Compound	Symmetry	Case	Theory	Mean atomic volume [Å3/atom]
tetragonal SiGe	I-4m2	(001) in-plane biaxial strain of -2.4%	Tersoff (force field)	20.7